Calculated properties

Task: estimate the r2SCAN+DMFT at 600 K with U = 11 eV and no U on the anions, paramagnetic, at long wavelengths result for CoO5Ti2 (Cmcm) (u: 11.0, double counting: following, bands: r2scan, kelvin: 600, wavelength: 633).
Answer: long-wavelength refractive index from DMFT 2.24

Task: estimate the DFT (r2SCAN) result for BaNb2O6Sr (P4/mmm).
Answer: net magnetization 0.0 μB per atom

Q: What does r2SCAN+U give for BaMnO4Rb (Pnma) (remark: the magnetic order is undecided)?
A: The net magnetization is 0.3 μB per atom.

Q: What does DFT (r2SCAN) give for the (10-13) face of Bi4MgTe7 (P-3m1)?
A: The surface energy σ is 0.3 J/m².

Q: What does DFT (r2SCAN) give for ZrPdGe (Pnma)?
A: The signed spin polarisation of the current (majority +, minority −) is 0.00 %, the ħω_p (minimum over directions) is 0.83 eV, the ħω_p (largest principal component) is 1.11 eV, the ρ × λ is 183.1 10⁻¹⁶ Ω m², the product of bulk resistivity and mean free path along the most favourable axis is 130.5 10⁻¹⁶ Ω m² and the resistivity–mean free path product along the least favorable axis is 239.0 10⁻¹⁶ Ω m².

Task: estimate the DFT (r2SCAN) result for Ag4InZn (C2/m).
Answer: net magnetization 0.0 μB per atom

Q: What does DFT (r2SCAN) give for the (001) surface of Ca2(O2)Cl2 (C2/m)?
A: The ionization potential is 8.1 eV.

Q: What does DFT (r2SCAN) give for the (10-11) face of Al2As2O7Sr (R32) (remark: may be polar)?
A: The surface energy σ is 1.3 J/m².